compound & space group & system & functional & remark & result & lab value \\
\hline
BaCaMoWO8 & I-4 & - & DFT-r2SCAN & doubtful & mh* (harmonic average over directions) 2.622 m₀ & - \\
AlLaFe2O6 & R3, #146 & - & DFT-PBE & doubtful & mh* (harmonic average over directions) 3.289 m₀ & - \\
W2MoO9 & P-3m1, #164 & under uniaxial strain of -1.6% in the [0001] direction & DFT-PBE & doubtful: the gap is so narrow that the bands may be inverted & mh* (harmonic average over directions) 1.671 m₀ & - \\
MgCdZn3Te5 & R3m & - & PBE+D4 & - & mh* (harmonic average over directions) 0.261 m₀ & - \\
anatase TiO2 & I41/amd & +1.6% biaxial strain in the (100) plane, other dimensions held & DFT-r2SCAN & - & mh* (harmonic average over directions) 1.510 m₀; E_strain 7.107 meV/atom; ⟨σ∥⟩ (tension positive) 6.473 GPa & unstrained TiO2 (anatase, I41/amd): hole mass 0.8 m_e \\
Li5AgO2S & P4/mmm & -0.75% uniaxial strain along [100] & DFT-PBE & - & mh* (harmonic average over directions) 1.149 m₀ & - \\
Sr2ZrHfO6 & P4/mmm, #123 & - & DFT-r2SCAN & doubtful & mh* (harmonic average over directions) 1.261 m₀ & - \\
SiO2 & P6222 & -0.75% uniaxial strain along [1-100] & DFT (LDA) & doubtful & mh* (harmonic average over directions) 2.651 m₀ & - \\
InSb3S6 & R3m, #160 & - & vdW-DF-C09 & - & mh* (harmonic average over directions) 0.739 m₀ & - \\
InAlB2N4 & R3m & - & DFT-PBE & - & mh* (harmonic average over directions) 0.762 m₀ & - \\
YInN2 & Pm, #6 & - & DFT-PBEsol & doubtful & mh* (harmonic average over directions) 0.576 m₀ & - \\
vacancy-ordered double perovskite Rb2SnCl6 & - & under uniaxial strain of +3% in the [110] direction, other dimensions fixed & AM05 & doubtful & mh* (harmonic average over directions) 1.747 m₀ & - \\
NbOBrI & - & isolated sheet & DFT-PBEsol & doubtful & mh* (harmonic average over directions) 3.556 m₀ & - \\
Al2CS & R3m, #160 & - & DFT-PBEsol & - & mh* (harmonic average over directions) 0.479 m₀ & - \\
Ag2In2SeS3 & C2, #5 & - & r2SCAN+D3(BJ)-ATM & - & mh* (harmonic average over directions) 0.308 m₀ & - \\
Nb2O5 & Pbam, #55 & - & WC & - & mh* (harmonic average over directions) 4.000 m₀ & - \\